r²SCAN+rVV10 gives Sc11Ni4Cu9 (Cmmm) an elongation of the Wulff shape of 1.01, an equilibrium morphology flatness of 1.001, a fractional area of the dominant set of symmetry-equivalent faces on the Wulff polyhedron of 18 %, a ⟨γ⟩_Wulff of 1.66 J m-2, a formation energy of a 5-nanometer particle of -0.075 eV atom⁻¹ and a particle sphericity from the Wulff construction of 0.95.

r²SCAN predicts that W₂NiB₂ (Immm, #71) has an elongation of the Wulff shape of 1.03, an equilibrium morphology flatness of 1.04, a fractional area of the dominant set of symmetry-equivalent faces on the Wulff polyhedron of 52.7 %, a ⟨γ⟩_Wulff of 3.30 J m-2, a formation energy of a 5-nanometer particle of -0.187 eV atom⁻¹ and a particle sphericity from the Wulff construction of 0.94.

r²SCAN+rVV10 predicts that LuNbGe (P4/nmm, #129) has an elongation of the Wulff shape of 1, an equilibrium morphology flatness of 1.4, a fractional area of the dominant set of symmetry-equivalent faces on the Wulff polyhedron of 29 %, a ⟨γ⟩_Wulff of 1.81 J m-2, a formation energy of a 5-nanometer particle of -0.442 eV atom⁻¹ and a particle sphericity from the Wulff construction of 0.92.

r²SCAN predicts that Sc₂PdIn (P4/mmm, #123) has an elongation of the Wulff shape of 1, an equilibrium morphology flatness of 1.032, a ⟨γ⟩_Wulff of 1.17 J m-2, a formation energy of a 5-nanometer particle of -0.536 eV atom⁻¹ and a particle sphericity from the Wulff construction of 0.93.

r²SCAN predicts that Sc2Zr (C2/m) has an elongation of the Wulff shape of 1.02, an equilibrium morphology flatness of 1.08, a fractional area of the dominant set of symmetry-equivalent faces on the Wulff polyhedron of 18.2 %, a ⟨γ⟩_Wulff of 1.40 J m-2, a formation energy of a 5-nanometer particle of 0.265 eV atom⁻¹ and a particle sphericity from the Wulff construction of 0.95.

r²SCAN+rVV10 predicts that BaGeO3 (P212121) has an elongation of the Wulff shape of 1.011, an equilibrium morphology flatness of 1.48, a fractional area of the dominant set of symmetry-equivalent faces on the Wulff polyhedron of 38 %, a ⟨γ⟩_Wulff of 0.74 J m-2, a formation energy of a 5-nanometer particle of -2.431 eV atom⁻¹ and a particle sphericity from the Wulff construction of 0.89.

r²SCAN gives Ti₃Co₂₀B₆ (Fm3̄m, #225) an elongation of the Wulff shape of 1, an equilibrium morphology flatness of 1, a ⟨γ⟩_Wulff of 2.76 J m-2, a formation energy of a 5-nanometer particle of -0.062 eV atom⁻¹ and a particle sphericity from the Wulff construction of 0.98.

r²SCAN gives zircon-type LuVO₄ (I4₁/amd, #141) an elongation of the Wulff shape of 1.63, an equilibrium morphology flatness of 1, a fractional area of the dominant set of symmetry-equivalent faces on the Wulff polyhedron of 62 %, a ⟨γ⟩_Wulff of 0.821 J m-2, a formation energy of a 5-nanometer particle of -3.158 eV atom⁻¹ and a particle sphericity from the Wulff construction of 0.85.

r²SCAN+rVV10 gives Ba₂CaAs₂ (P2₁/c, #14) an elongation of the Wulff shape of 1.06, an equilibrium morphology flatness of 1.058, a fractional area of the dominant set of symmetry-equivalent faces on the Wulff polyhedron of 22 %, a ⟨γ⟩_Wulff of 0.68 J m-2, a formation energy of a 5-nanometer particle of -1.193 eV atom⁻¹ and a particle sphericity from the Wulff construction of 0.95.

r²SCAN+rVV10 gives SrYO (C2/m, #12) an elongation of the Wulff shape of 1.01, an equilibrium morphology flatness of 1.355, a fractional area of the dominant set of symmetry-equivalent faces on the Wulff polyhedron of 24 %, a ⟨γ⟩_Wulff of 0.64 J m-2, a formation energy of a 5-nanometer particle of -1.933 eV atom⁻¹ and a particle sphericity from the Wulff construction of 0.92.

r²SCAN predicts that CaNiIn₂ (Cmcm, #63) has an elongation of the Wulff shape of 1.01, an equilibrium morphology flatness of 1.23, a fractional area of the dominant set of symmetry-equivalent faces on the Wulff polyhedron of 32 %, a ⟨γ⟩_Wulff of 0.91 J m-2, a formation energy of a 5-nanometer particle of -0.288 eV atom⁻¹ and a particle sphericity from the Wulff construction of 0.94.

r²SCAN+rVV10 gives Cu₃GeSe₄ (I4̄2m, #121) an elongation of the Wulff shape of 1.01, an equilibrium morphology flatness of 1, a ⟨γ⟩_Wulff of 0.644 J m-2, a formation energy of a 5-nanometer particle of -0.195 eV atom⁻¹ and a particle sphericity from the Wulff construction of 0.96.

r²SCAN predicts that IrS₂ (Pnma, #62) has an elongation of the Wulff shape of 1.45, an equilibrium morphology flatness of 1.18, a fractional area of the dominant set of symmetry-equivalent faces on the Wulff polyhedron of 23 %, a ⟨γ⟩_Wulff of 0.979 J m-2, a formation energy of a 5-nanometer particle of -0.385 eV atom⁻¹ and a particle sphericity from the Wulff construction of 0.91.

r²SCAN predicts that M-type GdTaO₄ (C2/c, #15) has an elongation of the Wulff shape of 1.12, an equilibrium morphology flatness of 1.443, a fractional area of the dominant set of symmetry-equivalent faces on the Wulff polyhedron of 29 %, a ⟨γ⟩_Wulff of 1.09 J m-2, a formation energy of a 5-nanometer particle of -3.394 eV atom⁻¹ and a particle sphericity from the Wulff construction of 0.91.

r²SCAN+rVV10 predicts that SrNiSn2 (Cmcm) has an elongation of the Wulff shape of 1.07, an equilibrium morphology flatness of 1.11, a fractional area of the dominant set of symmetry-equivalent faces on the Wulff polyhedron of 34 %, a ⟨γ⟩_Wulff of 0.97 J m-2, a formation energy of a 5-nanometer particle of -0.366 eV atom⁻¹ and a particle sphericity from the Wulff construction of 0.96.

r²SCAN gives Pt3Au2 (R-3m) an elongation of the Wulff shape of 1, an equilibrium morphology flatness of 1.07, a ⟨γ⟩_Wulff of 1.352 J m-2, a formation energy of a 5-nanometer particle of 0.210 eV atom⁻¹ and a particle sphericity from the Wulff construction of 0.92.